Simulation summary

When Ba3GeO5 (P-43m, #215) is calculated with SevenNet-l3i5 (machine-learned potential), the minimum optical phonon frequency ω_min at the Γ point (imaginary modes negative) is 57.63 cm^-1.

When K2InCl5 (C2) (on the lattice of K2InBr5) is calculated with DFT-HSE06, the minimum optical phonon frequency ω_min at the Γ point (imaginary modes negative) is 37.95 cm^-1.

We ran EAM (force field) on Cu5Ag3 intermetallic (Amm2, #38) and found that its minimum optical phonon frequency ω_min at the Γ point (imaginary modes negative) is 49.62 cm^-1.

When Cs2InScS4 (cesium indium scandium sulfide) (P-3m1, #164) is calculated with DFT-HSE06, the minimum optical phonon frequency ω_min at the Γ point (imaginary modes negative) is 43.39 cm^-1.

When GaAl3N4 (gallium aluminum nitride) (C2/m, #12) (-3% (001) biaxial strain) is calculated with DFT-r2SCAN, the minimum optical phonon frequency ω_min at the Γ point (imaginary modes negative) is 231.3 cm^-1 and the average κ_L at 300 K (isotopically pure) is 34.00 W/(m·K).

We ran SevenNet-l3i5 (machine-learned potential) on VRh (Cmmm) (+0.8% uniaxial strain along [001]) and found that its minimum optical phonon frequency ω_min at the Γ point (imaginary modes negative) is 79.94 cm^-1.

We ran DFT-HSE06 on Hf2Zr2CN3 (P-3m1, #164) and found that its minimum optical phonon frequency ω_min at the Γ point (imaginary modes negative) is 98.87 cm^-1.

When W4Mo intermetallic (Fmmm, #69) (ε_[010] = +0.8%, uniaxial) is calculated with DFT-r2SCAN, the minimum optical phonon frequency ω_min at the Γ point (imaginary modes negative) is 81.13 cm^-1.